Computed values

1. hexagonal Si5C (space group P-6m2): SCAN electronic DOS in a window of about ±0.4 eV centered on the Fermi energy 0.104 states/eV per atom
2. orthorhombic Pd6Ti2ZrMg3 (space group Immm): hybrid DFT (HSE06) electronic DOS in a window of about ±0.4 eV centered on the Fermi energy 0.575 states/eV per atom
3. Nb4CuAg (space group P4mm): DFT-LDA electronic DOS in a window of about ±0.4 eV centered on the Fermi energy 0.819 states/eV per atom
4. cubic ZnSc3O (space group Pm-3m): DFT (PBEsol) electronic DOS in a window of about ±0.4 eV centered on the Fermi energy 0.479 states/eV per atom